First-principles data

Compound, System, Functional, Remark, new chlorine–gallium bond length in the product [Å]
"fluorinated β-Ga2O3(010), with 11.6 F per nm²", "ligand transfer F* + HCl → Cl* + HF, which hands Cl to a top Ga atom (originally bonded to 3 F and 2 O), 1.37 nm² cell", r2SCAN+rVV10, "the surface is metastable, as it has a lower form", 2.35